DFT results

| compound | space group | case | functional | remark | result |
|---|---|---|---|---|---|
| InGaZnO4 | P2/m | Zn on Ga's site next to interstitial H, Ga and Zn ordered in rows, charge +1, spin 1/2, about C1 symmetry, nucleus: O with 2 Ga at 1.90 to 2.14 Å and 2 Zn at 1.98 to 2.02 Å, 2.62 Å from the atom with the most spin | DD-PBE0 on HSE06 geometries | - | isotropic ¹⁷O hyperfine coupling a -12.3 MHz; axial ¹⁷O hyperfine coupling b (A∥ = a + 2b) -13.2 MHz; quadrupole coupling eQVzz/h of ¹⁷O -2.53 MHz; net spin on the atom (in its Voronoi cell) 0.074 electrons |
| α-quartz silicon dioxide | P3_221 | Ge–Ge defect pair (Ge_Si–Ge_Si), charge -1, spin 1/2, about C1 symmetry, nucleus: O with 1 Si at 1.59 Å and 1 Ge at 1.79 Å, 1.79 Å from the atom with the most spin | r2SCAN on HSE06 geometries | this charge is never the stable one; in a test radical the isotropic part was over 25% off the all-electron value | isotropic ¹⁷O hyperfine coupling a -32.7 MHz; axial ¹⁷O hyperfine coupling b (A∥ = a + 2b) -4.17 MHz |
| monoclinic HfO2 | P21/c | interstitial C, charge +3, spin 1/2, about C1 symmetry, nucleus: O with 4 Hf at 2.10 to 2.26 Å, 3.01 Å from the atom with the most spin | PBEsol on HSE06 geometries | this charge is never the stable one | isotropic ¹⁷O hyperfine coupling a -4.62 MHz; axial ¹⁷O hyperfine coupling b (A∥ = a + 2b) -3.05 MHz; quadrupole coupling eQVzz/h of ¹⁷O -0.73 MHz; net spin on the atom (in its Voronoi cell) 0.021 electrons |
| sapphire (aluminium oxide) | - | C atom occupying an Al lattice site, charge 0, spin 1/2, about C3 symmetry, nucleus: O with 1 C at 1.40 Å and 3 Al at 1.95 to 2.19 Å, 1.4 Å from the atom with the most spin, mean of 3 alike | DD-PBE0 on HSE06 geometries | - | isotropic ¹⁷O hyperfine coupling a -34.4 MHz; axial ¹⁷O hyperfine coupling b (A∥ = a + 2b) -11.9 MHz; quadrupole coupling eQVzz/h of ¹⁷O -9.34 MHz; net spin on the atom (in its Voronoi cell) 0.058 electrons |
| zinc(II) oxide | - | Cu atom occupying a Zn lattice site, charge 0, spin 1/2, about Cs symmetry, nucleus: O with 1 Cu at 1.89 Å and 3 Zn at 1.99 Å, 1.89 Å from the atom with the most spin | r2SCAN on HSE06 geometries | its structure isn't quite that of the measured centre; in a test radical the isotropic part was over 25% off the all-electron value | isotropic ¹⁷O hyperfine coupling a -48.1 MHz; axial ¹⁷O hyperfine coupling b (A∥ = a + 2b) -23.0 MHz |
| bixbyite indium sesquioxide | Ia-3 | S atom occupying an O lattice site, charge +1, spin 1/2, about C1 symmetry, nucleus: O with 4 In at 2.13 to 2.26 Å, 3.12 Å from the atom with the most spin | r2SCAN on HSE06 geometries | this charge is never the stable one; in a test radical the isotropic part was over 25% off the all-electron value | isotropic ¹⁷O hyperfine coupling a -16.1 MHz; axial ¹⁷O hyperfine coupling b (A∥ = a + 2b) -8.64 MHz |
| monoclinic ZrO2 | P21/c | Cl on O's site next to a vacancy of O, charge -2, spin 1/2, on the O site with 4 Zr at a mean 2.21 Å and the O site with 3 Zr at a mean 2.09 Å, about C1 symmetry, nucleus: O with 4 Zr at 2.14 to 2.30 Å, 2.3 Å from the atom with the most spin | DD-PBE0 on HSE06 geometries | - | isotropic ¹⁷O hyperfine coupling a -2.52 MHz; axial ¹⁷O hyperfine coupling b (A∥ = a + 2b) -2.64 MHz; net spin on the atom (in its Voronoi cell) 0.035 electrons |
| HfZrO4 | Pc | Cu on Hf's site, polar orthorhombic phase, Hf and Zr in alternate (001) planes, charge +1, spin 2, about C1 symmetry, nucleus: O with 1 Cu at 2.04 Å, 1 Zr at 2.38 Å and 1 Hf at 2.39 Å, 2.04 Å from the atom with the most spin, mean of 2 alike | DD-PBE0 on HSE06 geometries | this charge is never the stable one; a lower, rearranged state exists | isotropic ¹⁷O hyperfine coupling a -21.6 MHz; axial ¹⁷O hyperfine coupling b (A∥ = a + 2b) -29.3 MHz; quadrupole coupling eQVzz/h of ¹⁷O -13.1 MHz; net spin on the atom (in its Voronoi cell) 0.956 electrons |
| rutile TiO2 | P42/mnm | Al on Ti's site, charge +1, spin 1, about Cs symmetry, nucleus: O with 3 Ti at 1.92 to 2.04 Å, 2.75 Å from the atom with the most spin, mean of 2 alike | HSE | - | isotropic ¹⁷O hyperfine coupling a -5.46 MHz; axial ¹⁷O hyperfine coupling b (A∥ = a + 2b) 2.36 MHz; quadrupole coupling eQVzz/h of ¹⁷O -1.70 MHz; field-gradient asymmetry η 0.89; net spin on the atom (in its Voronoi cell) 0.050 electrons; net s spin on the atom (in its PAW sphere) 0.002 electrons |
| Si2N2O | Cmc21 | interstitial H next to interstitial H, charge +1, spin 1/2, about C1 symmetry, nucleus: O with 2 Si at 1.62 to 1.63 Å, 2.42 Å from the atom with the most spin | PBEsol on HSE06 geometries | this charge is never the stable one | isotropic ¹⁷O hyperfine coupling a -15.6 MHz; axial ¹⁷O hyperfine coupling b (A∥ = a + 2b) -4.43 MHz; quadrupole coupling eQVzz/h of ¹⁷O -4.96 MHz; net spin on the atom (in its Voronoi cell) 0.026 electrons |
| β-Ga2O3 | C2/m | Si on Ga's site next to interstitial O, charge 0, spin 1/2, on the Ga site with 4 O at a mean 1.84 Å, about C1 symmetry, nucleus: O with 1 Si at 1.70 Å, part of the defect and with the most spin | r2SCAN on HSE06 geometries | this charge is never the stable one; in a test radical the isotropic part was over 25% off the all-electron value | isotropic ¹⁷O hyperfine coupling a -80.9 MHz; axial ¹⁷O hyperfine coupling b (A∥ = a + 2b) -108 MHz |